First-principles data

compound	symmetry	system	theory	result
SnIrZrLi	F-43m, #216	-	BLYP	average volume per atom 18 Å³ per atom
Pt2V2Se5Te3	P3m1, #156	magnetic ordering: ferromagnetic	r²SCAN+D3(BJ)	electronic DOS in a window of about ±0.4 eV centered on the Fermi energy 0.506 states/eV per atom; spin polarization near the Fermi level 61.64 %; maximum local spin moment 1.709 μB
In3SrBa2Ge3H3	R3, #146	cell parameters taken from Ba2SrIn3Sn3H3	HSE	mean NN distance 2.374 angstrom; mean bond length between the Ge site and its 3 nearest neighbours 2.820 angstrom
Nb15Ti	Pm-3m, #221	-	HSE	E_f 0.0 eV atom⁻¹